First-principles data

According to PBEsol, the Ga3Ir (100) surface (#136) (9.7 Å thick film) has an E_surf of 1.61 J m-2. According to PET-OMat-S (machine-learned potential), the InTa4Te4Se4 (001) surface (#216) (16.8 Å thick film) has an E_surf of 0.18 J m-2. According to MACE-MPA-0 (machine-learned potential), the (100) surface of ZrO2 (Pca21) (5.3 Å film) (remark: doubtful: the cells may differ in a second way, such as a distortion that only some of them made, so their differences needn't come from the stated change) has an E_surf of 0.91 J m-2. In experiments on ZrO2 (monoclinic, P21/c), the mean surface energy is 3.4 J/m² (surface enthalpy, anhydrous surface, averaged over facets, calorimetry on nanoparticles). According to PBE, the WC-type NbN (11-20) surface (#187) (4.4 Å thick film) (remark: doubtful: it includes the strain energy of another functional's geometry) has an E_surf of 2.90 J m-2.